DFT results

- tetragonal Fe₇Pd₉ (space group I4/mmm): HISS (remark: not the ground state) density of states N(E) averaged over approximately E_F ± 0.4 eV 0.180 states/eV per atom, spin polarisation near the Fermi level 7.67 %, highest spin magnetic moment among all atomic sites 3.717 Bohr magnetons
- rhombohedral LaY₃Zn₃Ga (space group R3m), ordered, space group R3m, 50% unlike pairs: HSE06 density of states N(E) averaged over approximately E_F ± 0.4 eV 0.654 states/eV per atom
- tetragonal ScCrO₄ (space group I4₁/amd), treated as non-magnetic: LDA density of states N(E) averaged over approximately E_F ± 0.4 eV 0.767 states/eV per atom
- tetragonal Ta₃HfO₈ (space group I4̄2m), cell parameters taken from Ta₃TiO₈: HSE06 density of states N(E) averaged over approximately E_F ± 0.4 eV 0.466 states/eV per atom
- orthorhombic RuCo₂IrRh₂Al₆ (space group Pmm2), ordered, space group Pmm2, 33% unlike pairs: HSE06 density of states N(E) averaged over approximately E_F ± 0.4 eV 0.138 states/eV per atom
- Ca2SiTe4 (space group Imma), Imma order with 46% unlike pairs: PBEsol density of states N(E) averaged over approximately E_F ± 0.4 eV 0.436 states/eV per atom, total-energy difference E − E(ordered Cmmm) 121.7 meV/atom
- Ti6NbAl5 (space group P2/m), +4.5% shear strain between [100] and [010]: LAK density of states N(E) averaged over approximately E_F ± 0.4 eV 0.748 states/eV per atom
- tetragonal ZrNbW₄Cr₂N₄ (space group I4mm), [001] axis strained uniaxially by -1.2%: OFR2 density of states N(E) averaged over approximately E_F ± 0.4 eV 0.356 states/eV per atom
- MnCdNi2 (space group I4/mmm), on the lattice of MnCdAl2: HSE12s density of states N(E) averaged over approximately E_F ± 0.4 eV 0.326 states/eV per atom, spin polarisation near the Fermi level -13.62 %, highest spin magnetic moment among all atomic sites 4.609 Bohr magnetons
- hexagonal Y₂AsSb (space group P6̄m2): HSE06 density of states N(E) averaged over approximately E_F ± 0.4 eV 0.107 states/eV per atom
- Fe7Mo6 (space group R-3m): HSE06 density of states N(E) averaged over approximately E_F ± 0.4 eV 0.555 states/eV per atom, spin polarisation near the Fermi level 0.70 %, highest spin magnetic moment among all atomic sites 3.192 Bohr magnetons
- tetragonal CaFeNiSi₂ (space group I4̄m2): r2SCAN density of states N(E) averaged over approximately E_F ± 0.4 eV 0.486 states/eV per atom
- orthorhombic Ta₃Nb₃W₄Mo₄ (space group Amm2), ordered, space group Amm2, 33% unlike pairs: HSE06 density of states N(E) averaged over approximately E_F ± 0.4 eV 0.533 states/eV per atom
- W2V2STe7 (space group P3m1), +2% biaxial strain in the (0001) plane: LAK density of states N(E) averaged over approximately E_F ± 0.4 eV 0.220 states/eV per atom, spin polarisation near the Fermi level 20.69 %, highest spin magnetic moment among all atomic sites 1.243 Bohr magnetons
- Ru6Al5Si (space group Cmmm): r2SCAN density of states N(E) averaged over approximately E_F ± 0.4 eV 0.637 states/eV per atom, G_VRH 122.9 GPa, Young's modulus (Voigt–Reuss–Hill average) 313.2 GPa, ν (Hill average) 0.275, longitudinal sound speed in the polycrystalline material 6.965 km/s, polycrystalline shear wave velocity 3.882 km/s
- triclinic Ag₃Te₆BrCl₂ (space group P1), P = 6 GPa: SG4 (remark: doubtful: the average over energy may be far from the value at the Fermi level itself, and can even change the other way) density of states N(E) averaged over approximately E_F ± 0.4 eV 0.241 states/eV per atom
- monoclinic HfZr₂PdNi₃Sb₄ (space group Pm), cell parameters taken from HfZr₂PdNi₃As₄: r2SCAN density of states N(E) averaged over approximately E_F ± 0.4 eV 0.375 states/eV per atom
- Sc2AsSb (space group P4/mmm), P2/m order with 67% unlike pairs: optPBE-vdW density of states N(E) averaged over approximately E_F ± 0.4 eV 0.168 states/eV per atom
- Y3Pd2Al7 (space group R-3m), +2% uniaxial strain along [0001]: r²SCAN+rVV10 density of states N(E) averaged over approximately E_F ± 0.4 eV 0.440 states/eV per atom
- orthorhombic Ir₂Rh₄Al₃Ge₃ (space group Pmmm): PBEsol density of states N(E) averaged over approximately E_F ± 0.4 eV 0.357 states/eV per atom, G_VRH 73.14 GPa, Young's modulus (Voigt–Reuss–Hill average) 197.2 GPa, ν (Hill average) 0.348, longitudinal sound speed in the polycrystalline material 5.330 km/s, polycrystalline shear wave velocity 2.571 km/s
- trigonal In₃AsSb₂ (space group P3̄m1), ordered, space group P3m1, 33% unlike pairs: PBEsol+D3(BJ) (remark: doubtful: a label or description may not fit the structure that was computed) density of states N(E) averaged over approximately E_F ± 0.4 eV 0.545 states/eV per atom
- V3MoC4 (space group Imma): revTPSS density of states N(E) averaged over approximately E_F ± 0.4 eV 0.568 states/eV per atom
- monoclinic Hf₂Zr₃Se₄Te₆ (space group Cm), [100] axis strained uniaxially by -3%: rev-vdW-DF2 density of states N(E) averaged over approximately E_F ± 0.4 eV 0.289 states/eV per atom, strain energy E_s 4.836 meV/atom, tension-positive uniaxial stress -1.907 GPa
- orthorhombic FeCuSi (space group Cmcm): HSE06 density of states N(E) averaged over approximately E_F ± 0.4 eV 0.235 states/eV per atom, highest spin magnetic moment among all atomic sites 2.652 Bohr magnetons
- δ-molybdenum mononitride (space group P6₃mc), P = 5 GPa: LDA (VWN) density of states N(E) averaged over approximately E_F ± 0.4 eV 0.393 states/eV per atom
- orthorhombic HfTaNbWSi₂ (space group Amm2): SCAN+rVV10 density of states N(E) averaged over approximately E_F ± 0.4 eV 0.596 states/eV per atom
- trigonal Ag₈CuSn₃ (space group P3m1): r²SCAN+D3(BJ) (remark: doubtful) density of states N(E) averaged over approximately E_F ± 0.4 eV 0.343 states/eV per atom
- trigonal MnNb₂S₄Se₂ (space group P3m1), ↑↓↑↓ spin stacking of (0001) planes: HSE06 density of states N(E) averaged over approximately E_F ± 0.4 eV 0.293 states/eV per atom, highest spin magnetic moment among all atomic sites 3.804 Bohr magnetons
- Fe2InSi (space group P4/mmm), no spin: PBEsol+SOC (remark: doubtful: the average over energy may be far from the value at the Fermi level itself, and can even change the other way) density of states N(E) averaged over approximately E_F ± 0.4 eV 1.190 states/eV per atom
- monoclinic HfTi₃Co₂Au₂ (space group Cm), P = 15 GPa: r2SCAN density of states N(E) averaged over approximately E_F ± 0.4 eV 0.740 states/eV per atom
- Magnéli phase V₉O₁₇, (001) plane strained biaxially by +1.5%, remaining dimensions unchanged: r²SCAN-L (remark: doubtful: the cells may differ in a second way, such as a distortion that only some of them made, so their differences needn't come from the stated change) density of states N(E) averaged over approximately E_F ± 0.4 eV 0.468 states/eV per atom, highest spin magnetic moment among all atomic sites 1.461 Bohr magnetons
- Hf3TiFe8 (space group R3m), +1.5% biaxial strain in the (10-10) plane, other dimensions held: r2SCAN (remark: doubtful) density of states N(E) averaged over approximately E_F ± 0.4 eV 0.501 states/eV per atom, spin polarisation near the Fermi level -4.16 %, highest spin magnetic moment among all atomic sites 2.573 Bohr magnetons, strain energy E_s 7.058 meV/atom, average of the two in-plane principal stresses (tension taken as positive) 5.141 GPa